First-principles data

Crystal; Symmetry; Case; Method; Work function Φ [eV]
double perovskite Sr₂YIrO₆(001) slab; No. 14; O termination above 2 Sr; r2SCAN; 2.81